Simulation summary

[ωB97M-V/SMD//B3LYP-D4 with no outer waters] [VO(H2O2)(O2)(H2O)3]⁺(aq), distorted pentagonal bipyramidal, singlet, ligand bound by 2 O and 1 OH, protonated at O and coordinated O; ligand, in any protonation state: peroxide: lowest Wiberg bond order from V to the ligand's O = 0.81, highest Wiberg bond order from V to the ligand's O = 0.82, Wiberg bond order from V to the ligand's OH = 0.22, Wiberg bond order from V to oxo = 2.10, lowest Wiberg bond order from V to water = 0.19, highest Wiberg bond order from V to water = 0.35
[ωB97M-V/SMD//B3LYP-D4 with no outer waters] [VO(H2O2)(O2)2]- (solvent: water), roughly pentagonal pyramidal, singlet, ligand bound by 4 O and 1 OH, protonated at O and coordinated O; ligand, in any protonation state: peroxide: lowest Wiberg bond order from V to the ligand's O = 0.68, highest Wiberg bond order from V to the ligand's O = 0.74, Wiberg bond order from V to the ligand's OH = 0.24, Wiberg bond order from V to oxo = 1.84